With rev-vdW-DF2//r2SCAN+rVV10, we obtain for the reaction MoOCl4 → MoCl4* + O* at a full inhibitor layer of 3-hexyne (bound by hexyne → C6H9* + ½ H2; 3.3 per nm²) on clean Mo(110) (1.54 nm² supercell) (remark: not checked against measurements; from a constrained structure, not a true saddle) a transition-state energy (relative to the separated reactants) of -1.29 eV and a shift of the transition-state energy by the inhibitor (inhibited less uninhibited surface, each at its best site) of 4.37 eV.